r2SCAN on r2SCAN+rVV10 geometries gives an O atom (in CHO; bonded to C, and to Ir of the surface) of reacted HCHO (split into CHO (on Ir and O) and H (on Ir)) on O-covered Ir(111) (0.25 ML, fcc sites, 2×2) (coverage 0.98 × 10¹⁴ cm⁻²) (remark: other products may be lower) a Bader charge on O in the ground state of -1.11 e, a Bader charge on O in the core-hole state, including the charge of the hole of -0.70 e and a core-hole-induced increase in the adsorbate's Bader electron count (overestimates CT) of 0.60.
B3LYP-D4/C-PCM predicts that the third intermediate in the aqueous cleavage of the Si-O bond of Si(OH)3-OAs(OH)2 (a cluster model of arsenic-doped oxide) by HF with H3O⁺ (3 further explicit waters, etchant at 1 mol/L, its parts already together, associative path; at this point: adduct) has a length of the Si–O bond to the leaving group of 1.870 angstrom, a Si–F bond distance (new bond) of 1.688 angstrom and a ∠(new ligand–central atom–leaving group) of 178 degrees.
r2SCAN meta-GGA predicts that a Ga atom (neighbours O at 1.84, 1.85, 1.89 and 1.97 Å; nearest metal In at 3.15 Å; 7.52 Å from the defect) at an O vacancy (charge +1; the missing O was bonded to 1 In, 1 Ga and 1 Zn; nearest metals Zn at 2.1 Å, In at 2.4 Å, Ga at 2.4 Å, Ga at 2.6 Å and Zn at 3.2 Å) in amorphous oxide with a metal composition of In:Ga:Zn = 3:2:1 (remark: a learned potential made the glass; this form is never the stable one in HSE06) has a s-like net spin within the atom's PAW radius of 0.004 electrons, a p-electron spin moment of the atom within its PAW sphere of 0.005 electrons and a d contribution to the atomic spin moment inside the PAW sphere of 0.001 electrons.
scalar-relativistic r2SCAN predicts that an isolated system of one neutral argon atom and one neutral tungsten atom (lowest potential curve found, separated-atom asymptote set to zero) (remark: not checked against measurements; lacks spin-orbit coupling, which matters here) has an interaction potential at an internuclear distance of 1 Å of 142.5 eV, an interaction potential at an internuclear distance of 1.1 Å of 93.05 eV, an interaction potential at an internuclear distance of 1.2 Å of 62.05 eV, an interaction potential at an internuclear distance of 1.3 Å of 41.72 eV, an interaction potential at an internuclear distance of 1.4 Å of 28.01 eV and an interaction potential at an internuclear distance of 1.5 Å of 18.84 eV.